First-principles data

* LaPtAs in I41md, (110) surface, 8.9 Å film: WC ionization energy 3.48 eV
* Rh2O3 (dirhodium trioxide) in Pbcn, #60, (100) face, 14.5 Å thick layer: r²SCAN+SOC ionization energy 4.71 eV